Calculated properties

Task: estimate the r2SCAN+rVV10 result for Rb2K2PdTe2Cl2 in Cmmm, no. 65.
Answer: density 4.04 g/cm3 and atomisation energy per atom 3.24 eV/atom